Simulation summary

When Ti on Hf's site next to interstitial H in monoclinic HfO2 in P21/c (net spin 0 μB at charge -1 and 1 μB at charge -2, in a metastable form at charge -1) is calculated with HSE (remark: one charge is never the lowest (negative U); the pair isn't bound at some charges; the host also self-traps holes; such energies were too low in their lab check), the Eem for hole capture at q = -2 (vertical, if radiative) is 2.88 eV and the vertical optical transition energy for hole ionization at q = -1 is 5.01 eV.